## vapor-phase elimination of atomic H from InHI2 to give InI2
ωB97M-V//ωB97X-D3(BJ) results
remark: not checked against measurements
bond dissociation energy at 0 K: 2.73 eV

## reaction YCl3(C2H4)(g) → YCl3(g) + C2H4(g)
r2SCAN-D4//ωB97X-D3(BJ) results
remark: not checked against measurements
bond dissociation energy at 0 K: 0.81 eV